Computed values

RPBE//rev-vdW-DF2 predicts that HI dissociation (HI* → H* + I*) on Al/Co-terminated CoAl(110) carrying 3.3 preadsorbed I per square nanometre (surface cell area 0.91 nm²) (remark: the saddle is mainly another motion than the bond's breaking) has an activation barrier relative to the adsorbed reactant of 0.02 eV and an activation barrier for the back reaction starting from separately adsorbed products of 2.40 eV.

ωB97X-D3(BJ) gives the transition state of the gas-phase protolysis RuOF4 + HN(CH3)2 → RuO(N(CH3)2)F3 + HF (singlet path) a breaking Ru–F bond length of 2.27 Å, a MBO(Ru–F) for the breaking bond of 0.38, a breaking H–N bond length of 1.32 Å, a MBO(H–N) for the breaking bond of 0.37, a forming Ru–N bond length of 2.01 Å and a Mayer bond index for the forming Ru-N bond of 0.82.

r2SCAN molecular dynamics gives the recoil ejection of Ru from the surface of Ru(0001), with a full layer of H in fcc hollows (surface-normal outward recoil, E_r = 8.639 eV, Ru with 9 Ru-Ru / 3 Ru-H bonds to the surface, 1.04 Å below the topmost atom, lateral cell 1.01 nm², 0 K, one trajectory) a maximum restoring force on the Ru atom of 3.07 eV/Å, an upward shift of the ruthenium atom where the force is largest of 2.24 Å, an outgoing angle θ_out measured from the normal as the Ru gets clear of the surface of 1 °, a kinetic energy of Ru parallel to the surface at the moment of escape of 0.00 eV, a slab kinetic energy at the moment of Ru escape of 0.21 eV and a largest slab-atom displacement at the moment the ejected Ru comes clear of 0.26 Å.

r2SCAN ΔSCF on r2SCAN+rVV10 geometries gives a Cl atom (bonded to Nb, and to Hf of the surface; Cl-Nb 2.51 Å, Cl-surface Hf 2.61 Å) of intact adsorbed NbCl5 on hydroxylated monoclinic HfO2(-111), with 2.3 terminal OH and 2.3 bridging OH per nm² (coverage 0.76 per nm²) (remark: not checked against measurements; a bond of the surface opens) a Cl 2p3/2 CLS relative to gas-phase NbCl₅ (Cl bonded to Nb, averaged over 5 atoms) of -1.76 eV, an initial-state Cl 2p3/2 core-level shift vs. Cl bonded to Nb in gas-phase NbCl₅, averaged over 5 such atoms of -0.77 eV and a final-state relaxation contribution to the Cl 2p3/2 core-level binding-energy shift vs. gaseous NbCl₅ (Cl bonded to Nb, mean over 5 such atoms) of -0.99 eV.

LAK on r2SCAN geometries predicts that a Ga atom (bonded to 4 O; 3.74 Å from the defect) at an O vacancy (charge +2; the missing O was bonded to 3 Ga; nearest metals Ga at 2.4 Å, Ga at 2.7 Å, Ga at 2.8 Å, Ga at 3.0 Å and Ga at 3.0 Å) in Ga₂O₃ in the amorphous state (remark: such values missed their lab check; a learned potential made the glass) has a ⁷¹Ga quadrupole coupling constant (C_Q) of -9.1 MHz.

r2SCAN+rVV10 gives an S atom (bonded to C and Si of the surface) of reacted atomic S (turned into CH3S (with CH3 from the slab, on Si)) on α-cristobalite SiO₂(101) slab terminated by 2.4 Me3SiO and 2.4 OH groups per nm² of surface (adsorbed at an areal density of 0.61/nm²) (remark: one of several forms of this termination; other products may be lower) a S(adsorbate)-C(surface) bond distance of 1.83 Å, a S(adsorbate)-Si(surface) bond distance of 2.15 Å and a vertical offset Δz from the highest non-H atom of the pre-adsorption surface of -0.8 Å.

DD-RSH-CAM gives the point defect Br_F in tetragonal magnesium fluoride (remark: a charge may not be stable; the host's gap may be too wide) a charge-state transition level (2+/1+) referenced to the VBM of 5.18 eV, a charge-state transition level (2+/1+) under the CBM of 9.04 eV, a charge-state transition level (1+/0) referenced to the VBM of 5.41 eV and a charge-state transition level (1+/0) under the CBM of 8.80 eV.

r2SCAN+rVV10 gives the band of the antisymmetric N-H stretch of weakly hydrogen-bonded NH2 bonded to Hf (one mode per cell) at the reacting site before the step N-H* + N-Hf(NH2)3* → (N)2Hf(NH2)2* + NH3 (earlier: HfCl4 binds at N-H and loses Cl as HCl, then NH3 replaces the grafted group's Cl with NH2, releasing HCl (three times)) on AlN(10-10), with one NH2 on each top Al and one H on each top N (0.9 nm² cell) (remark: rough for a hydrogen-bonded group) an anharmonic frequency (Morse estimate) of 3376 cm^-1.